Computed values

[rev-vdW-DF2] WTiSe2Te2 (P3m1): mean density of states in a window of roughly ±0.2 eV centred on EF = 0.388 states/eV per atom